DFT results

In2Al2Bi3As in Cmm2, orthorhombic
functional: Meep, on r²SCAN
ER of the wire-grid polarizer (WGP) at 365 nm: 58.0 dB
wire-grid transmittance T at λ = 365 nm: 59 %

InTaN2 in I-42d
functional: hybrid DFT (HSE06)
calculated bandgap: 1.5 eV

NaNbO2 in P63/mmc, hexagonal
functional: a fit to the RPA's screening (on r²SCAN's bands)
reciprocal screening length: 1.39 Å⁻¹

krypton difluoride in I4/mmm, tetragonal
functional: PBE0
calculated bandgap: 6.4 eV

In3Ga9O17 in P63/mmc
functional: r²SCAN+rVV10 with independent particles and HSE06's gap, at 589 nm
optical birefringence at λ = 589 nm (provided ħω is below the direct bandgap): 0.037
refractive index at 589 nm (for photon energies below the direct gap): 1.99

Fe3Pt in Immm, (013) surface
functional: DFT (r2SCAN)
workfunction: 4.2 eV

RbSb3Se5 in P21/c, monoclinic
functional: DD-RSH-CAM with spin-orbit coupling
calculated DD-RSH-CAM minimum direct gap minus fundamental gap: 0.04 eV

KCdGaAs2 in Pnma, orthorhombic
functional: HSE06+D3
E_f: -0.4 eV/atom

Bi4Ni2O9 in P21/c, monoclinic
functional: DFT (r2SCAN)
net magnetization: 0.0 μB per atom

Cu2FeInSe4 in P-4m2, temperature: 300
functional: Boltzmann equation in r²SCAN
remark: without scattering by spins
r2SCAN BTE lattice thermal conductivity at 300 K, averaged over x, y and z: 6.36 W/(m·K)
minimum over directions of the lattice thermal conductivity κl at 300 K from r2SCAN Boltzmann transport: 5.15 W/(m·K)
κph anisotropy ratio (max/min, 300 K, r2SCAN-BTE): 1.35

MgSnSbAs in I212121, orthorhombic, (001) slab
functional: DFT (r2SCAN)
γ_surf: 0.6 J/m2

Fe2Se3S in Pc, monoclinic, (011) slab, spin polarization neglected
functional: r²SCAN+rVV10
remark: may be polar
γ_surf: 1.4 J/m2

HfTi2B6 in R-3m, rhombohedral
functional: r²SCAN+rVV10
shear elastic modulus: 260 GPa
E-modulus: 585 GPa

Na4LiAgAl2F12 in R3, rhombohedral
functional: DFT (r2SCAN)
static dielectric constant ε0: 9

SnGe2Te3 in P3m1
functional: r²SCAN+rVV10
atomic volume: 30 Å^3/atom

scandium oxysulfide in P-3m1, trigonal
functional: hybrid DFT (HSE06)
calculated bandgap: 3.2 eV